Calculated properties

compound & symmetry & case & theory & calculated bandgap [eV] & observed \\
\hline
SiGe & P$\bar{4}$m2 & +1% biaxial strain in the (100) plane & B3LYP & 1.6 & Si0.5Ge0.5 (alloy, amorphous): optical gap 1.43 eV (film, hydrogenated a-Si,Ge:H, about 50 at.% Ge, magnetron sputtered, Tauc plot) \\
Zr$_3$TiTa$_2$Ge$_4$ & Amm2 & - & PBEsol & 0.0 & - \\
SrCuBi & P$\bar{6}$m2 & - & r²SCAN & 0.0 & - \\
Re$_6$CoNi & P$\bar{6}$m2 & - & MGGAC & 0.0 & - \\